Simulation summary

Q: What does HSE06 give for NbWRhCu intermetallic [Pmm2] (remark: doubtful: it includes the strain energy of another functional's geometry)?
A: The formation energy per atom is 0.0 eV atom⁻¹.

Task: estimate the r2SCAN result for SrInGe (strontium indium germanide) [C2/m].
Answer: formation energy per atom -0.6 eV atom⁻¹

Task: estimate the r2SCAN result for MoPt2Au2 [P-3m1] (+2% uniaxial strain along [1-100]).
Answer: average strain perpendicular to the loading direction -0.832 %

Q: What does HSE06 give for LaPdAu₂ intermetallic [R3m]?
A: The minimum optical phonon frequency ω_min at the Γ point (imaginary modes negative) is 33.63 1/cm.

Q: What does HSE06 give for Hf3SnO8 [I-42m] (remark: doubtful: the cell and its end members may not have kept one structure)?
A: The HfO₂–SnO₂ mixing energy (P42/nmc endmembers as reference) is -11.21 meV per atom.

Task: estimate the HSE06 result for Ag₂AuIn intermetallic [P4/mmm].
Answer: theoretical VBM–CBM gap 0.0 eV

Q: What does LDA give for LiTlCl₂ (lithium thallium chloride) [Cmcm]?
A: The volume is 23 Å³ per atom.

Q: What does PBEsol give for zinc-blende beryllium sulfide [F4̄3m] ((111) plane strained biaxially by -1%) (remark: without LO-TO splitting)?
A: The maximum zone-center phonon frequency (no LO-TO splitting) is 592 1/cm.